DFT results

Calculations on La2RhPtGa6 (Amm2) with PET-OMAD-S (machine-learned potential) yield a volume of 19.4 Å³ per atom.